According to r2SCAN, neutral V$_{Na}$ (site 1 of 2) in rhombohedral Na$_{2}$SrSnCl$_{6}$ in R3 (supercell size: 30 atoms) has a total magnetic moment per cell of 1 μ_B and a largest local magnetic moment (spin contribution) of 0.304 μ_B. According to PBEsol, monoclinic ordered Cd$_{0.5}$Hg$_{0.5}$Se in Cm has a length of lattice vector a of 14.35 angstrom, a b-axis lattice constant of 4.332 angstrom, a unit-cell parameter c of 7.483 angstrom, a mass per unit volume of 6.829 g/cm3, a mean nearest-neighbor separation of 2.644 angstrom and an interaxial angle β in the conventional cell of 100.1 degrees. At the PET-MAD-S 1.6 (machine-learned potential) level, the (10-11) surface of Pt2Ag3 in R-3m (9.6 Å film) shows a γ$_{surf}$ of 1.37 J m⁻². At the HSE06 level, the (110) surface of CsIF in I4/mmm (9.3 Å film) shows a calculated E$_{gap}$ of 3.33 eV.